DFT results

crystal  symmetry  method  arithmetic mean of the Voigt and Reuss shear moduli [GPa]  Young's modulus (Voigt–Reuss–Hill average) [GPa]  ΔH_mix from the I4/mmm end members Si and Sn [meV per atom]
ordered Sn0.5Si0.5  Imm2  GFN1-xTB (tight binding)  18.59  50.72  95.81